Simulation summary

Eliashberg theory (on r2SCAN's linear response, with PBEsol's spin-orbit correction) run on CaPtGa in Pnma finished: r2SCAN electronic specific heat coefficient γ, including any spin-orbit correction = 5.37 mJ/(mol K²), Tc (anisotropic Eliashberg, r2SCAN, any SOC correction included) = 0.6 K, r2SCAN electron-phonon coupling constant λ including any spin-orbit correction = 0.47, Tc (iso. Eliashberg, r2SCAN, incl. any SOC correction) = 0.5 K, defect-free London length λL calculated with r2SCAN, including the spin-orbit correction if any = 66 nm, ξ0 (clean limit, r2SCAN + any SOC correction) = 760 nm